Simulation summary

## Cd3SnS3Te (Amm2), using the Pb3SnS3Te cell parameters
r2SCAN results
calculated bandgap: 0.19 eV

## Ga3Te2Se2 (C2/m)
r2SCAN results
mean Ga-site bond distance (CN = 6): 2.767 Å

## In5Al3P4Sb4 (R3m), -0.8% (0001) biaxial strain
HSEsol results
mean atomic volume: 27.0 A^3/atom

## LaPtGe (P63/mmc), on the lattice of LaCuGe
TM results
density of states within about 0.2 eV of the Fermi energy: 0.953 states/eV per atom

## L12 VRh3, -1.6% (001) biaxial strain
PBEsol+SOC results
remark: doubtful: the average over energy may be far from the value at the Fermi level itself, and can even change the other way
density of states within about 0.2 eV of the Fermi energy: 0.609 states/eV per atom

## Rh3Zn (Imm2)
r2SCAN results
density of states within about 0.2 eV of the Fermi energy: 0.654 states/eV per atom
⟨vF⟩: 4.437 10⁵ m/s

## Ti4ZrFe5 (P4/mmm)
MACE-MPA-0 (machine-learned potential) results
mean atomic volume: 13.5 A^3/atom

## FePt2Pd6 (C2/m)
MACE-MPA-0 (machine-learned potential) results
ΔEf: -0.07 eV per atom